Computed values

orthorhombic MnFe4Co3 (Cmm2) by MACE-MPA-0 (machine-learned potential) → Hill shear modulus 77.43 GPa, aggregate Young's modulus Y (VRH) 202.1 GPa, Hill-averaged Poisson ratio 0.305, aggregate compressional wave velocity VP 5.809 km/s, isotropic aggregate VS 3.079 km/s, Debye temperature ΘD from the average sound velocity 453.0 K
rhombohedral CdPbP2 (R3m) by PET-MAD-S 1.6 (machine-learned potential) → Hill shear modulus 21.33 GPa, aggregate Young's modulus Y (VRH) 56.50 GPa, elastic constant C11 89.60 GPa, elastic constant C12 45.36 GPa, elastic constant C13 30.30 GPa, elastic constant C33 92.64 GPa
tetragonal Zn5S3Te2 (I-4m2) by PBEsol+D3(BJ) → Hill shear modulus 24.62 GPa, aggregate Young's modulus Y (VRH) 65.74 GPa, elastic constant C11 113.1 GPa, elastic constant C12 36.39 GPa, elastic constant C13 55.15 GPa
tetragonal SnSiO4 (I-4), lattice parameters set to GeSiO4 values by MACE-MPA-0+D3(BJ) (machine-learned potential) → Hill shear modulus 5.47 GPa, aggregate Young's modulus Y (VRH) 15.26 GPa, elastic constant C11 46.24 GPa, elastic constant C12 3.37 GPa, elastic constant C13 26.40 GPa, elastic constant C33 28.95 GPa
rhombohedral CdHg6Se3Te4 (R3m) by Stillinger-Weber (force field) → Hill shear modulus 16.66 GPa, aggregate Young's modulus Y (VRH) 44.59 GPa, elastic constant C11 70.49 GPa, elastic constant C12 35.16 GPa, elastic constant C13 32.30 GPa, elastic constant C33 72.41 GPa
trigonal InGaAl4As6 (P3m1) by PET-OMat-S (machine-learned potential) → Hill shear modulus 36.01 GPa, aggregate Young's modulus Y (VRH) 90.51 GPa, elastic constant C11 115.6 GPa, elastic constant C12 38.17 GPa, elastic constant C13 31.05 GPa, elastic constant C33 126.5 GPa
trigonal In2GaP3 (P3m1) by DFT-PBEsol → Hill shear modulus 36.49 GPa, aggregate Young's modulus Y (VRH) 93.44 GPa, elastic constant C11 124.4 GPa, elastic constant C12 45.15 GPa, elastic constant C13 39.59 GPa
monoclinic HfSn3S7Se (Pm) by SevenNet-0+D3(BJ) (machine-learned potential) → Hill shear modulus 17.22 GPa, aggregate Young's modulus Y (VRH) 43.85 GPa, Hill-averaged Poisson ratio 0.273
tetragonal Ru4Pt2NiAl7 (P4mm) by MACE-MPA-0 (machine-learned potential) → Hill shear modulus 93.61 GPa, aggregate Young's modulus Y (VRH) 242.4 GPa, elastic constant C11 303.2 GPa, elastic constant C12 143.0 GPa, elastic constant C13 141.2 GPa, elastic constant C33 315.2 GPa
In2MoO6 (P-31m) by PET-OMat-S (machine-learned potential) → Hill shear modulus 85.04 GPa, aggregate Young's modulus Y (VRH) 219.7 GPa, elastic constant C11 295.2 GPa, elastic constant C12 131.0 GPa, elastic constant C13 126.3 GPa, elastic constant C33 233.6 GPa
tetragonal CuZnO2 (P-4m2) by SevenNet-0 (machine-learned potential) → Hill shear modulus 22.50 GPa, aggregate Young's modulus Y (VRH) 63.95 GPa, elastic constant C11 178.8 GPa, elastic constant C12 98.58 GPa, elastic constant C13 130.3 GPa, elastic constant C33 144.3 GPa
chalcopyrite AgGaTe2 by DFT-r2SCAN → Hill shear modulus 17.87 GPa, aggregate Young's modulus Y (VRH) 47.48 GPa, elastic constant C11 62.69 GPa, elastic constant C12 37.90 GPa, elastic constant C13 39.14 GPa